{"compound": "B4C (tetraboron carbide)", "space_group": "Cm", "system": "Fe_i defect", "method": "DD-RSH-CAM", "distance from the Fe atom to its nearest neighbour, B (charge +2) [Å]": 2.03, "distance from the Fe atom to its nearest neighbour, B (charge +1) [Å]": 2.02, "distance from the Fe atom to its nearest neighbour, B (charge 0) [Å]": 1.96, "distance from the Fe atom to its nearest neighbour, B (charge -1) [Å]": 1.93}